formula	symmetry	system	method	result
monoclinic metaboric acid	P2₁	-	r2SCAN	bulk elastic modulus 81 GPa
AlNbO3	Pca21	temperature: 300	Boltzmann equation in PET-MAD, on a structure that the potential relaxed and DFT didn't	average lattice thermal conductivity at 300 K from the Boltzmann transport equation with a machine-learned potential 34.18 W m-1 K-1; κL along the highest-κL direction (BTE, MLIP, 300 K) 52.62 W m-1 K-1; Boltzmann-transport lattice thermal conductivity κl along the poorest-conducting direction at 300 K from a machine-learned force field 7.31 W m-1 K-1; ratio of maximum to minimum directional lattice thermal conductivity at 300 K from the Boltzmann transport equation with a machine learning interatomic potential 7.20; orientation-averaged phonon thermal conductivity at 300 K excluding phonon-isotope scattering (BTE with MLIP force constants) 34.21 W m-1 K-1; mean ratio of phonon linewidth to phonon frequency at 300 K from the Boltzmann equation with MLIP force constants 0.68 %
cubic Pt1 V6 Zn1	Pm3̄	-	r2SCAN	modulus of rigidity (G) 97 GPa; E 245 GPa
cubic Ag1 Hg3 (110) surface	Pm3̄m	-	r2SCAN	electron work function 4.5 eV
MgNb2O4	Pbcn	-	G0W0@r2SCAN (with r2SCAN's spin-orbit coupling added)	computed lowest direct energy gap at the G0W0 level including spin–orbit interaction 2.37 eV; computed G0W0+SOC direct–fundamental gap difference 0.11 eV
Cd2SnSiAs4	I-4	-	r2SCAN+rVV10	crystal density 5.41 g/cm3; decomposition energy (negative if stable) 2 meV/atom; cohesive energy per atom 3.08 eV/atom
orthorhombic aluminum molybdate (100) surface	-	-	r2SCAN	E_surf 0.4 J m-2
tetragonal Al1 Ir2 O6	P4₂/mnm	-	r2SCAN	crystal density 9.33 g/cm3; cohesive energy per atom 5.45 eV/atom; DOS at the Fermi level 0.351 per eV per atom
rhombohedral lead hafnate	R3c	-	r2SCAN	ε_elec from r2SCAN 5.42
CeB	Cmcm	-	r2SCAN+rVV10	magnetization M 0.0 μB/atom
orthorhombic B4 Mg1 Mn1 (010) surface	Cmmm	-	r2SCAN	E_surf 2.5 J m-2
tetragonal Ge1 Hf2 O8 Zr1	I4̄2m	-	r2SCAN	crystal density 8.25 g/cm3; decomposition energy (negative if stable) 11 meV/atom; cohesive energy per atom 7.04 eV/atom
tetragonal Bi2 Ca1 Pd2 Ti1	I4̄2d	-	r2SCAN	formation energy per atom -0.7 eV/atom
triclinic Ag1 As1 Ga1 P3 Si2	P1	temperature: 300, grain: 50	Boltzmann equation in PET-MAD, on a structure that the potential relaxed and DFT didn't	direction-averaged κL for 50 nm grains at 300 K from the phonon BTE with an MLIP 2.96 W m-1 K-1
trigonal In1 Sb7 Sn4	P3̄m1	-	r2SCAN+rVV10	imaginary part of the interband dielectric function averaged over 800–2500 nm 59.9; average 700–1350 nm optical absorption per particle volume for a small spherical nanoparticle in water 1.7 μm² per μm³; average 400–700 nm optical absorption per particle volume for a small spherical nanoparticle in water 5.6 μm² per μm³
rhombohedral B1 N1 Sc3	R3̄m	-	isotropic Eliashberg theory in PBEsol	superconducting transition temperature from isotropic Eliashberg theory 0.0 K